the gas-phase dissociative ionization e⁻ + AlEt2Cl → AlEt2 + Cl⁺ + 2 e⁻ was studied in B2GP-PLYP-D3(BJ)//ωB97X-D3(BJ) (remark: not checked against measurements), where its thermochemical threshold energy at 0 K equals 18.11 eV.
an isolated neutral Rb–In atom pair (lowest electronic state found, head-on collision, vs. center-of-mass energy) was studied in scalar-relativistic MP2 (remark: not checked against measurements), where its distance of closest approach (at 1000 eV) equals 0.683 Å and its distance of closest approach (at 3000 eV) equals 0.4799 Å.
Within r2SCAN+rVV10, SF6 on the Ru(0001) surface covered by one monolayer of H occupying fcc threefold hollows (adsorbed as the whole molecule, 0.99 per square nanometre) is found to have a deformation energy of the surface of 0.00 eV, a deformation energy of the adsorbate of 0.00 eV, an interaction energy of the deformed adsorbate and surface of -0.27 eV and a nonlocal dispersion term of the adsorption energy of -0.23 eV.
Within HSE06 ΔSCF on r2SCAN geometries, a defect pair of a substitutional arsenic dopant and a substitutional aluminum dopant in diamond cubic elemental silicon in #227 (charge 0, atom: Al with 3 Si at 2.41 Å and 1 As at 2.48 Å, part of the defect) (remark: such values missed their lab check, which had only other elements; one k-point can split like atoms by about 0.3 eV) is found to have a core-level Al 2p binding-energy shift (relative to Al on Si's site at charge -1) of 0.83 eV.
Within ωB97M-V//ωB97X-D3(BJ), the gas-phase dissociation PCl2(OiPr)⁺ → PCl2⁺ + OiPr (remark: not checked against measurements) is found to have a dissociation energy at 0 K of 3.24 eV.
The reaction SiH3Me → SiCH5* + H* (SiH3Me = methylsilane) on dried a-SiO2 with strained, exposed Si sites and 1.4 free OH/nm² (cell footprint 1.45 nm²) was studied in r2SCAN+rVV10 (remark: not checked against measurements; one patch of a glass that a learned potential made; the slab has a lower form), where its reaction energy (from the separated reactants to the adsorbed products) equals -1.55 eV.
the gas-phase reaction AlMe2(OMe) → AlMe(OMe) + Me was studied in r2SCAN-D4//PBE0-D3(BJ) (remark: not checked against measurements), where its bond dissociation enthalpy at 298 K equals 319.2 kJ/mol.
the metathesis reaction CuCl + BH3 → CuH + BH2Cl in the gas phase was studied in collision-limit rate theory on ωB97M-V//ωB97X-D3(BJ) (remark: not checked against measurements; no saddle was found, and the real rate may be far lower), where its log10 of an upper bound on the reaction probability per collision (100 °C, high-pressure limit) equals -2.9, its log10 of an upper bound on the reaction probability per collision (200 °C, high-pressure limit) equals -2.3, its log10 of an upper bound on the reaction probability per collision (300 °C, high-pressure limit) equals -1.9 and its log10 of an upper bound on the reaction probability per collision (400 °C, high-pressure limit) equals -1.6.
Within transition-state theory on rev-vdW-DF2//r2SCAN+rVV10, the reaction MoO2Cl* + H2 → MoHO2* + HCl on NH2/NH3-terminated AlN(0001) (75%/25% of top-layer Al sites) after N-H* + MoO2Cl2 → N-MoO2Cl* + HCl (1.00 nm² surface unit cell, gas-phase pressure of 10 Pa) (remark: not checked against measurements; the polar slab has an unscreened field; the precursor's own reaction is doubtful; the reference surface relaxed to a lower form) is found to have a Arrhenius activation energy of the reaction from the adsorbed state (250 °C) of 1.51 eV, a log10 of the rate constant of the reaction from the adsorbed state in s⁻¹ (250 °C) of -5.2 and a log10 of the reaction probability per collision (250 °C) of -17.8.
Rhodium-vacancy-assisted migration of rhodium-site indium in fcc metallic rhodium (path: the lowest for long-range travel) was studied in RPBE, where its migration barrier equals 1.84 eV.
Hydrogen at an interstitial site in zincblende aluminium arsenide in #216 (charge -1, C2v symmetry, local vibrational mode: the 3rd highest of 4, a bend or wag of H across its bonds to Al and Al) was studied in RPBE at r2SCAN's lattice (remark: the cell may be too small), where its harmonic wavenumber (64-site cell, one k-point) equals 779 cm-1.
Au5Rb in #191 (cell and coordinates from the r²SCAN meta-GGA) was studied in DFT (r2SCAN), where its product ρλ of resistivity and mean free path (constant mean free path, along a) equals 23.2 ×10⁻¹⁶ Ω m², its product ρλ of resistivity and mean free path (constant mean free path, along c) equals 14.1 ×10⁻¹⁶ Ω m² and its product ρλ of resistivity and mean free path (constant mean free path, from the conductivity's mean over directions) equals 19.1 ×10⁻¹⁶ Ω m².
the product complex for the gas-phase ligand-exchange reaction SiH2I2 + Al(CH3)3 → SiHI2CH3 + AlH(CH3)2 (singlet state) was studied in r2SCAN-D4//ωB97X-D3(BJ) (remark: not checked against measurements), where its enthalpy at 298 K relative to the separated reactants equals -43.6 kJ/mol.
c-Ge (Fd-3m) at a substitutional Bi doping level of 6.8×10²⁰ cm⁻³ (atomic fraction 1.56%) (periodic charge-neutral doping, pristine r2SCAN lattice constants, SOC not included, using the L-valley conduction band edge) was studied in HSE06 on r2SCAN geometries (remark: this method missed its lab check; the band edge that is followed isn't the host's outermost in this method), where its calculated change in the band gap on doping (between the host-like band edges) equals -0.059 eV.
the gas-phase dissociative ionization e⁻ + Si(vinyl) → Si⁺ + C2H3 + 2 e⁻ was studied in CCSD(T)//ωB97X-D3(BJ) (remark: not checked against measurements), where its thermochemical threshold energy at 0 K equals 11.52 eV.
an isolated neutral H–Mg atom pair (lowest electronic state found, head-on collision, vs. center-of-mass energy) was studied in scalar-relativistic ωB97M-V (remark: not checked against measurements), where its distance of closest approach (at 1000 eV) equals 0.0999 Å.
A surface Hf atom (bonded to 3 O and 4 F, and to F of the adsorbate; 2.2 Å below the adsorbate-free surface's top heavy atom) beside reacted F2 (split into 2 × F (on Hf)) on fluorinated monoclinic HfO2(-111) surface (18.3 F/nm²) (adsorbed at an areal density of 0.76/nm²) was studied in PBEsol ΔSCF on r2SCAN+rVV10 geometries (remark: its lab check passed, but had no case like this; the surface is metastable, as it has a lower form; its calibration, in a metal, may not carry over; other products may be lower; less sure for a transition metal in a compound), where its core-level Hf 4f7/2 binding energy (from the vacuum level of the adsorbate-free surface, calibrated to one measured line) equals 24.45 eV.
Within LAK on r2SCAN geometries, a Ga atom (bonded to 5 O at 1.89 to 2.14 Å) in low-density a-InGaZnO4 (ρ = 5.53 g/cm³) (quenched, defect-free, sample ID 3) (remark: such values missed their lab check; a learned potential made the glass) is found to have a quadrupole coupling C_Q of ⁷¹Ga of 11.7 MHz.
Within DFT (r2SCAN), dihafnium silicide in #140 (remark: not checked against measurements) is found to have a Schottky defect formation energy per formula unit (defects far apart) of 10.79 eV, an antisite pair formation energy (defects far apart) of 6.62 eV, a Hf Frenkel pair formation energy (defects far apart) of 11.65 eV and a Si Frenkel pair formation energy (defects far apart) of 7.42 eV.
Within PBEsol on r2SCAN geometries, interstitial In in a-SiCN:H with 39 at.% H (q = +1, mean over supercells) (remark: not checked against measurements; the glass is a bond-switching model) is found to have a barrier to migrate 10 Å from its lowest site of 1.04 eV.
the gas-phase reaction RhCp(C4H6) → Rh(C4H6) + Cp (C4H6: butadiene) was studied in ωB97M-V//PBE0-D3(BJ) (remark: not checked against measurements; unsure, as CCSD(T) disagrees), where its bond dissociation enthalpy at 298 K equals 422.1 kJ/mol, its Gibbs energy of reaction at 298 K and 1 bar equals 356 kJ/mol, its Gibbs energy of reaction at 500 K and 1 bar equals 311 kJ/mol and its Gibbs energy of reaction at 700 K and 1 bar equals 267 kJ/mol.
the gas-phase reaction WOCl4(C2H4) → WOCl4 + C2H4 was studied in PBE0-D3(BJ) (remark: a ligand is only loosely held), where its shortest W-C distance to the leaving ligand in the reactant equals 3.240 Å, its longest W-C distance to the leaving ligand in the reactant equals 3.243 Å, its total Wiberg-Mayer bond order to the leaving ligand equals 0.10, its Bader charge on the leaving ligand in the reactant equals 0.04 e and its electronic dissociation energy to unrelaxed fragments equals 38 kJ/mol.
Within transition-state theory on optB88-vdW//r2SCAN+rVV10, benzotriazole adsorbed on Mo (110), bare (1.12 nm² surface unit cell, gas-phase pressure of 10 Pa) (remark: not checked against measurements) is found to have a log10 of the equilibrium fractional coverage by the intact molecule, ignoring reactions (250 °C) of 0.0.
Titanium at an interstitial site in B-niobia in #15 (Δμi = 0 for all elements, relative to the elemental phases) was studied in rev-vdW-DF2 with HSE06 band edges (remark: a lower state may be missing; not checked against measurements), where its formation energy with Fermi level in mid gap equals -7.37 eV and its most stable charge with Fermi level in mid gap equals 4 e.